Computed values

F-43m InSb host with tin incorporated at 6.25% of the indium lattice positions (9.0×10²⁰ cm⁻³), periodic array of neutral dopants, at the undoped r2SCAN+rVV10 lattice, no spin-orbit coupling; HSE06 on r2SCAN geometries (remark: this method missed its lab check); Burstein–Moss shift of the undoped host at the same electron concentration in the rigid-band approximation: 1.222 eV; electron optical mass (pristine host, rigid-band model, same carrier concentration): 0.201 mₑ; bare plasma energy for the same number of electrons in the rigid bands of the undoped host: 2.49 eV